Simulation summary

Q: What does r2SCAN give for regular silicon-oxygen bond near the interface of amorphous SiO2 on amorphous InGaZnO4 (0.1 Å into the amorphous InGaZnO4 from interface 2, total charge 0, reaction: Si-O + HF → Si-F + H-O) (remark: one path at one site in one model; may include a change elsewhere in the stack; not checked against measurements)?
A: The IS energy referenced to the separated reactants, neutral site and gas-phase HF is -0.09 eV, the relative energy of the transition state (zero: separated neutral site and HF gas molecule) is 1.36 eV and the energy of the final state with respect to the neutral site plus free HF is 0.16 eV.